First-principles data

Formula & Symmetry & Method & Volume [Å³ per atom] \\
\hline
CaSc6Se8 & Fm-3m & DFT (r2SCAN) & 21.9 \\